First-principles data

formula	space group	system	functional	remark	charge-state transition level (2+/3+) referenced to the VBM [eV]	charge-state transition level (2+/3+) under the CBM [eV]	charge-state transition level (+/2+) referenced to the VBM [eV]	charge-state transition level (+/2+) under the CBM [eV]	charge-state transition level (0/+) referenced to the VBM [eV]	donor ionization energy (0/+) [eV]
Sc6TeO12	R-3, rhombohedral	point defect Vac_Sc	r2SCAN with HSE06 band edges	further charges may be stable	0.88	4.52	1.20	4.20	1.56	3.84